First-principles data

| crystal | case | theory | remark | result |
|---|---|---|---|---|
| Ge-O bond breaking by F⁻(aq) in GeO modeled as a Ge(OH)-OGeOH cluster | 3 additional explicit water molecules, 1 M etchant, associative mechanism | ωB97M-V/SMD//B3LYP-D4 | this method missed its lab check | reactant complex (RC) electronic energy relative to infinitely separated reactants -38.9 kJ/mol; ΔE_elec of the first intermediate (adduct) vs. separated reactants -68.1 kJ/mol; ΔE_elec of transition state TS2 (2-fold H transfer) vs. separated reactants -39.4 kJ/mol; electronic energy of the second intermediate (adduct) relative to the isolated reactants -57.1 kJ/mol; electronic energy of TS3 (2 H transfers) relative to the separated reactants -37.8 kJ/mol; E_el(INT3, adduct) − E_el(separated reactants) -71.4 kJ/mol |
| aqueous cleavage of the Si-C bond of Si(OH)2F-CH2SiH3 (a cluster model of SiC or SiCO) by water (helped by NH3) | 3 additional explicit water molecules, 1 M etchant, associative mechanism | ωB97M-V/SMD//B3LYP-D4 | this method missed its lab check | reactant complex (RC) electronic energy relative to infinitely separated reactants -54.2 kJ/mol; electronic energy of the first transition structure (Si–O formation accompanied by H transfer) measured from the reactants at infinite separation -15.1 kJ/mol; electronic energy change on forming the intermediate adduct from the isolated reactants -51.2 kJ/mol; electronic energy of the second transition state (Si–C bond breaking with hydrogen transfer) with respect to the isolated reactants 62.6 kJ/mol; electronic energy of the exit-channel complex relative to the separated-reactant asymptote -125.9 kJ/mol |
| aqueous cleavage of the Si-Si bond of SiH(OSiH3)2-SiH3 (a cluster model of silicon's native oxide) by water (helped by NH3) | 3 additional explicit water molecules, 1 M etchant, associative mechanism | ωB97M-V/SMD//B3LYP-D4 | this method missed its lab check | reactant complex (RC) electronic energy relative to infinitely separated reactants -31.0 kJ/mol; electronic energy of the first transition structure (Si–O formation accompanied by H transfer) measured from the reactants at infinite separation -12.3 kJ/mol; ΔE_elec of the first intermediate (adduct) vs. separated reactants -48.5 kJ/mol; relative electronic energy of TS2 (Si–Si scission, separated reactants = 0) -23.7 kJ/mol; INT2 electronic energy relative to infinitely separated reactants (bond broken, new substituent on the central atom) -41.8 kJ/mol; relative electronic energy of TS3 (H transfer, separated reactants set to zero) -35.8 kJ/mol |
| the aqueous cleavage of the Si-H bond of SiH-H on an edge of a ten-atom cage cut from silicon and capped with H, as on a (100) face (a cluster model of silicon) by water (helped by NH3) | 3 further explicit waters, etchant at 1 mol/L, associative path | ωB97M-V/SMD//B3LYP-D4 | this method missed its lab check | reactant complex (RC) electronic energy relative to infinitely separated reactants -28.7 kJ/mol; electronic energy of the first transition structure (Si–O formation accompanied by H transfer) measured from the reactants at infinite separation 19.6 kJ/mol; electronic energy change on forming the intermediate adduct from the isolated reactants -10.6 kJ/mol; electronic energy of TS2 (Si–H bond cleavage and H transfer) relative to separated reactants 44.0 kJ/mol; electronic energy of the exit-channel complex relative to the separated-reactant asymptote -70.9 kJ/mol |
| cleavage of the Zn–Te bond by HBr in water for the Zn(OH)(H2O)2-TeH cluster model of ZnTe | with 3 extra waters treated explicitly, 1 mol L⁻¹ preassembled etchant, metal first coordinates the incoming group | ωB97M-V/SMD//B3LYP-D4 | this method missed its lab check; includes the metal's uptake of water; the metal may hold too few waters | reactant complex (RC) electronic energy relative to infinitely separated reactants -134.0 kJ/mol; electronic energy of the first transition state (Zn-Br bond formation) relative to the separated reactants -124.0 kJ/mol; electronic energy of the intermediate (bond intact, new non-water ligand on the metal) relative to separated reactants -151.3 kJ/mol; ΔE(TS2, Zn–Te cleavage) relative to separated reactants -101.0 kJ/mol; electronic energy of the exit-channel complex relative to the separated-reactant asymptote -106.9 kJ/mol |
| the aqueous cleavage of the Zr-O bond of Zr(OH)3-OZr(OH)3 (a cluster model of ZrO2) by H2O2 (keeping its O-O bond) | 3 further explicit waters, etchant at 1 mol/L, a path on which the metal first binds the new group | ωB97M-V/SMD//B3LYP-D4 | this method missed its lab check; includes the metal's uptake of water; the metal may hold too few waters; forms with a further bridge, which can be much lower, were left out | reactant complex (RC) electronic energy relative to infinitely separated reactants -136.5 kJ/mol; electronic energy of the first transition state (Zr-O bond formation) relative to the separated reactants -124.9 kJ/mol; electronic energy of TS2 (H transfer) relative to the separated reactants -138.6 kJ/mol; electronic energy of IM2 (uncleaved, with a new non-water group attached to the metal) relative to the sum of the isolated reactant energies -169.7 kJ/mol; electronic energy of the third transition state relative to the separated reactants (Zr-O forms, Zr-O breaks and H transfer) -116.4 kJ/mol |
| oxidative attack of H2O2 together with HCl on the Si–Si bond of the silicon model cluster SiH(SiH3)(OH)-SiH3 in water | microsolvated by 3 additional waters, 1 M etchant with its components preassociated, oxidation via a stepwise route | ωB97M-V/SMD//B3LYP-D4 | this method missed its lab check | reactant complex (RC) electronic energy relative to infinitely separated reactants -42.6 kJ/mol; ΔE_elec of TS1 (Si–O formation, 2 H transfers) vs. separated reactants 5.2 kJ/mol; electronic energy change on forming the intermediate adduct from the isolated reactants -14.4 kJ/mol; electronic energy of the second transition state relative to the separated reactants (2 Si-O bonds form, Si-Si breaks, O-O breaks and H transfer) 54.8 kJ/mol; electronic energy of the exit-channel complex relative to the separated-reactant asymptote -585.4 kJ/mol |
| the aqueous oxidation of the Ge-Ge bond of GeH(GeH3)(OH)-GeH3 (a cluster model of germanium) by H2O2 with F⁻ | 3 further explicit waters, etchant at 1 mol/L, its parts already together, one-step oxidation | ωB97M-V/SMD//B3LYP-D4 | this method missed its lab check | reactant complex (RC) electronic energy relative to infinitely separated reactants -38.8 kJ/mol; electronic energy of the transition state relative to the separated reactants (2 Ge-O bonds form, Ge-Ge breaks, O-O breaks and 3 H transfers) 96.2 kJ/mol; electronic energy of the exit-channel complex relative to the separated-reactant asymptote -414.2 kJ/mol |
| the aqueous cleavage of the Hf-O bond of Hf(OH)3-OHf(OH)3 (a cluster model of HfO2) by water | 1 further explicit water, in pure water, hydrolysis | ωB97M-V/SMD//B3LYP-D4 | this method missed its lab check; includes the metal's uptake of water; the metal may hold too few waters; forms with a further bridge, which can be much lower, were left out | reactant complex (RC) electronic energy relative to infinitely separated reactants -93.8 kJ/mol; ΔE_elec(TS, Hf–O cleavage) vs. separated reactants -45.5 kJ/mol; electronic energy of the exit-channel complex relative to the separated-reactant asymptote -46.4 kJ/mol |
| the aqueous oxidation of the Si-Ge bond of SiH(GeH3)2-GeH3 (a cluster model of SiGe) by H2O2 with HF | 3 further explicit waters, etchant at 1 mol/L, its parts already together, multistep oxidation | ωB97M-V/SMD//B3LYP-D4 | this method missed its lab check | reactant complex (RC) electronic energy relative to infinitely separated reactants -25.0 kJ/mol; ΔE_elec of TS1 (Si–O formation, 2 H transfers) vs. separated reactants 79.7 kJ/mol; electronic energy change on forming the intermediate adduct from the isolated reactants 79.4 kJ/mol; electronic energy of the second transition state relative to the separated reactants (Ge-O forms, Si-Ge breaks, O-O breaks and 2 H transfers) 87.9 kJ/mol; electronic energy of the exit-channel complex relative to the separated-reactant asymptote -449.0 kJ/mol |
| the aqueous cleavage of the Si-O bond of Si(CH3)F2-OSiH3 (a cluster model of a low-k organosilicate) by water | 3 further explicit waters, in pure water, associative path | ωB97M-V/SMD//B3LYP-D4 | this method missed its lab check | reactant complex (RC) electronic energy relative to infinitely separated reactants -21.3 kJ/mol; electronic energy of the first transition state (Si-O bond formation) relative to the separated reactants -7.6 kJ/mol; electronic energy change on forming the intermediate adduct from the isolated reactants -12.1 kJ/mol; ΔE_el(TS2, Si–O cleavage + 3 H transfers) vs. separated reactants 28.3 kJ/mol; electronic energy of the exit-channel complex relative to the separated-reactant asymptote -16.9 kJ/mol |